- amorphous InGaZnO4 (cooled at 3 K/ps), In atom (bonded to 6 O at 2.14 to 2.35 Å), defect-free, quenched sample 4: LAK on r2SCAN geometries (remark: such values missed their lab check, which had only other elements; a learned potential made the glass) quadrupole coupling C_Q of ¹¹⁵In 154 MHz